With r2SCAN+rVV10//rev-vdW-DF2, we obtain for the reaction H2O* → OH* + H* on Mo(321) precovered with 7.2 Br per nm² (1.11 nm² cell) (remark: not checked against measurements) a reaction energy (each species adsorbed separately) of -1.40 eV. Calculations on the reaction Zr-O + HBr → Zr-Br + H-O of one molecule with one Zr-O bond in ZrO2 in the amorphous state (for one representative 2.05 Å Zr–O bond, attacked Zr coordinated by 7 O, leaving O by 3 Zr, at 98° and 140° to the breaking bond) with r2SCAN+rVV10 (remark: this method missed its lab check on reaction energies; a learned potential made the glass; other bonds change too; the search is unsure in glasses with a metal; the molecule falls apart with no barrier; the attacked bond doesn't fully break; includes a lasting rearrangement of the glass) yield a reaction energy (from the free gas and the empty glass, negative if favourable) of 2.04 eV. With r2SCAN+rVV10, we obtain for the reaction Si-O + H2O → Si-OH + H-O of one molecule with one Si-O bond in TiSi2O6 in the amorphous state (lowest value found among bonds of this type) (remark: this method missed its lab check on reaction energies; a learned potential made the glass; the search is unsure in glasses with a metal) a reaction energy (from the free gas and the empty glass, negative if favourable) of -1.13 eV. With ωB97M-V//r2SCAN+rVV10, we obtain for the ligand transfer F* + SiI(CH3)3 → I* + SiF(CH3)3, which hands I to the added Al atom (originally bonded to 5 F) on α-AlF3(01-12) with an added AlF3 monomer (periodic surface cell, 1.92 nm² in area) (remark: not checked against measurements; the product has a lower form) a reaction energy (from the separated reactants to the separated products) of 0.81 eV and a desorption energy of the gaseous product of 1.55 eV. Calculations on the reaction Al(CH3)2F* → Al(CH3)F* + CH3* on Al-terminated Ni2Al3(10-11) with r2SCAN+rVV10//rev-vdW-DF2 (remark: this method puts whole depositions too far uphill) yield a reaction energy (each species adsorbed separately) of -0.30 eV. Calculations on the reaction Al(CH3CH(CH2)CH3)2(Me-amd)* → Al(CH3CH(CH2)CH3)(Me-amd)* + CH3CH(CH2)CH3* on Al/Cu-terminated θ-CuAl2(101) (Me-amd: N,N'-dimethylacetamidinate) with RPBE//rev-vdW-DF2 (remark: this method puts whole depositions too far uphill) yield a reaction energy (each species adsorbed separately) of -0.55 eV. With optB88-vdW//rev-vdW-DF2, we obtain for H abstraction from adsorbed BHOC(CH3)(CHC(CH3)(O)), giving BOC(CH3)(CHC(CH3)(O))* + H*, on Ir(100) (remark: not checked against measurements) a reaction energy (each species adsorbed separately) of -0.82 eV. Calculations on the reaction Si3H8* → SiH3SiH2* + SiH3* on Co/Si-terminated CoSi(100) precovered with 3.2 Me-amd per nm² (1.56 nm² cell, Me-amd: N,N'-dimethylacetamidinate) with RPBE//rev-vdW-DF2 (remark: not checked against measurements; it may split as it lands; the layer has a lower arrangement that the search missed) yield a reaction energy (each species adsorbed separately) of -0.18 eV. Calculations on the dissociation of adsorbed Ru(PF3)2 into adsorbed Ru(PF3) and PF3 on the Ru/Si-terminated (110) surface of CsCl-structured RuSi bearing 14.4 Si atoms per nm² (slab area 0.97 × 10⁻¹⁴ cm² per cell) with optB88-vdW//rev-vdW-DF2 (remark: this method puts whole depositions too far uphill; the surface itself rearranges; the layer rearranges into a higher form than its reference, and a lower one may exist; an adsorbed state may be short-lived) yield a reaction energy (each species adsorbed separately) of 0.63 eV. Calculations on the ligand transfer F* + SiCl4 → Cl* + SiFCl3, which hands Cl to a top Ga atom (originally bonded to 5 F; already with 1 Cl in place of as many F) on GaF3(01-12) at its fivefold site (2.01 nm² cell) with r2SCAN+rVV10 (remark: not checked against measurements; other bonds change too) yield a reaction energy (from the separated reactants to the adsorbed products, before desorption) of -1.27 eV. Calculations on the reaction HfCpCl* → Hf(Cp)* + Cl* on Si-terminated HfSi(210) (axes b < c < a) with optB88-vdW//rev-vdW-DF2 (remark: this method puts whole depositions too far uphill) yield a reaction energy (each species adsorbed separately) of 0.91 eV. Calculations on the reaction PF* → F* + P* on Ni/Si-terminated NiSi(010) (axes b < a < c) with optB88-vdW//rev-vdW-DF2 (remark: not checked against measurements) yield a reaction energy (each species adsorbed separately) of -1.40 eV.